Formula & Symmetry & Functional & Remark & Mixing energy relative to CoSi$_2$ and RhSi$_2$ in the Fm$\bar{3}$m structure [meV/atom] \\
\hline
RhCo$_3$Si$_8$ & Pm$\bar{3}$m & HSEsol & doubtful: it includes the strain energy of another functional's geometry & 4.550 \\